[HSE] CaNb2In4 [I4/mmm]: theoretical VBM–CBM gap = 0.00 eV
[HSE] chalcopyrite copper gallium ditelluride: theoretical VBM–CBM gap = 1.32 eV [expt.: band gap 1.24 eV (300 K, p-type)]
[GGA-PBEsol] ScNi2Pt2Au [Imm2, No. 44], (001)-plane biaxial strain: +0.8%: theoretical VBM–CBM gap = 0.00 eV
[r²SCAN-L] B4N2PSb [Cm, No. 8], (100)-plane biaxial strain: -2%: theoretical VBM–CBM gap = 0.00 eV
[mBEEF] Ba2ZnAsBi [P21/m, No. 11], (010)-plane biaxial strain: -2%: theoretical VBM–CBM gap = 0.49 eV
[HSE] Hf4CO [Pmmm, No. 47]: theoretical VBM–CBM gap = 0.00 eV
[HSE] HgSnSeTe [R3m]: theoretical VBM–CBM gap = 0.00 eV
[HSE] RbErS2 [P63/mmc, No. 194], in the CsErS2 lattice: theoretical VBM–CBM gap = 3.24 eV
[GGA-PBEsol] AlIn3S4 [C2/m, No. 12], ordering with Cm symmetry, 50% of pairs unlike: theoretical VBM–CBM gap = 1.31 eV
[HSE] niobium diphosphide (NbP2) [C2/m, No. 12], (001)-plane biaxial strain: +1% (remark: doubtful: the cell isn't fully relaxed): theoretical VBM–CBM gap = 0.00 eV
[vdW-DF-cx] B2 cadmium(II) oxide, pressure: 12 GPa: theoretical VBM–CBM gap = 0.00 eV [expt.: CdO (phase not stated) at ambient pressure: band gap 0.84 eV (100 K, indirect, thermoreflectance)]
[GGA-PBEsol] thortveitite-type indium digermanate, sheared by +1.5% between the [001] and [010] axes: theoretical VBM–CBM gap = 1.98 eV [expt.: unstrained In2Ge2O7 (C2/m): band gap 4.43 eV]